Computed values

At the DFT (LDA) level, Nb3CrMn2Ge3 [Amm2] shows a bulk elastic modulus of 214 GPa.

At the DFT-r2SCAN level, calcium manganese germanide (CaMn₃Ge) [Pm] shows a density ρ of 4.35 g/cm^3, an energy above the convex hull of competing phases of 361 meV/atom, a cohesive energy (E_coh) of 3.14 eV atom⁻¹ and an electronic DOS g(EF) of 0.59 per eV per atom.